Simulation summary

DFT-HSE06 run on IrNiCuAl3 (space group P4mm) finished: density of states within about 0.4 eV of the Fermi level = 0.170 states/eV per atom
DFT-r2SCAN run on Hf2TiCoV4Ge4 (space group Amm2), at 10 GPa finished: density of states within about 0.4 eV of the Fermi level = 0.643 states/eV per atom
DFT-PBEsol run on TaGa (space group P21/m) finished: density of states within about 0.4 eV of the Fermi level = 0.265 states/eV per atom
optB88-vdW run on ZrNbTi2Ge2 (space group I4mm) finished: density of states within about 0.4 eV of the Fermi level = 0.771 states/eV per atom
mBEEF run on Sr2Ir2AlSi (space group P4mm) finished: density of states within about 0.4 eV of the Fermi level = 0.468 states/eV per atom
DFT-r2SCAN run on Y6P3Te2S (space group C2/m) finished: density of states within about 0.4 eV of the Fermi level = 0.333 states/eV per atom, highest zone-centre vibration of the computed cell = 319.2 cm⁻¹, energy of mixing from Y2PTe and Y2PS in the R-3m structure = 31.70 meV/atom
rev-vdW-DF2 run on NbS (space group Cmcm) finished: density of states within about 0.4 eV of the Fermi level = 0.631 states/eV per atom
AM05 run on MgLa2ZrO (space group P4/mmm) finished: density of states within about 0.4 eV of the Fermi level = 0.918 states/eV per atom
DFT-HSE06 run on V3Cr2W7 (space group Immm), ε_biax = +3.6% in the (100) plane finished: density of states within about 0.4 eV of the Fermi level = 0.426 states/eV per atom, energy relative to the unstrained cell = 46.77 meV/atom, mean in-plane stress, positive in tension = 13.17 GPa
DFT (LDA) run on MgMnPt2 (space group Pmmm) finished: density of states within about 0.4 eV of the Fermi level = 0.446 states/eV per atom, largest spin moment on one atom = 3.562 μB
r2SCAN+rVV10 run on Y2HfZrSb2 (space group Immm) finished: density of states within about 0.4 eV of the Fermi level = 0.891 states/eV per atom, energy of mixing from YZrSb and YHfSb in the I4/mmm structure = 0.290 meV/atom
SCAN run on La3SnP4 (space group Pm-3m) (remark: doubtful) finished: density of states within about 0.4 eV of the Fermi level = 0.266 states/eV per atom
SCAN run on MoTi5C4Si2 (space group P3m1) finished: density of states within about 0.4 eV of the Fermi level = 0.300 states/eV per atom
DFT-r2SCAN run on NiCuZnAl (space group Cmm2) finished: density of states within about 0.4 eV of the Fermi level = 0.349 states/eV per atom
DFT (LDA) run on Sc2ZrTiAg8 (space group I4/mmm) finished: density of states within about 0.4 eV of the Fermi level = 0.540 states/eV per atom, spin polarisation near the Fermi level = 5.53 %, largest spin moment on one atom = 0.387 μB
N12 run on SrTaO3 (space group P4/mbm) finished: density of states within about 0.4 eV of the Fermi level = 0.241 states/eV per atom, shear modulus (Hill average) = 87.03 GPa, Young's modulus (Hill average) = 226.0 GPa, elastic constant C11 = 271.6 GPa, elastic constant C12 = 145.4 GPa, elastic constant C13 = 112.1 GPa
vdW-DF run on SrPdAuSi2 (space group F222) finished: density of states within about 0.4 eV of the Fermi level = 0.434 states/eV per atom
DFT-r2SCAN run on V8SiGe3 (space group P422) finished: density of states within about 0.4 eV of the Fermi level = 0.866 states/eV per atom
MN15-L run on SrTaP2O8 (space group C2/m) finished: density of states within about 0.4 eV of the Fermi level = 0.281 states/eV per atom
DFT-r2SCAN run on Ta2VFeCo2 (space group C2/m) finished: density of states within about 0.4 eV of the Fermi level = 1.076 states/eV per atom, highest zone-centre vibration of the computed cell = 341.1 cm⁻¹, energy of mixing from Ta2VFe3 and Ta2VCo3 in the R-3m structure = 46.56 meV/atom
DFT-r2SCAN run on Rh3Cu6InSn2 (space group C2/m) finished: density of states within about 0.4 eV of the Fermi level = 0.358 states/eV per atom, highest zone-centre vibration of the computed cell = 233.4 cm⁻¹, energy of mixing from RhCu2In and RhCu2Sn in the P4/mmm structure = -7.127 meV/atom
DFT-PBEsol run on Y6SnSiC2 (space group Fm-3m) finished: density of states within about 0.4 eV of the Fermi level = 0.404 states/eV per atom
DFT-PBEsol run on TaGa2Al3 (space group P-4m2) finished: density of states within about 0.4 eV of the Fermi level = 0.410 states/eV per atom
DFT-r2SCAN run on MgZn3Zr4Rh4 (space group I4mm) finished: density of states within about 0.4 eV of the Fermi level = 0.592 states/eV per atom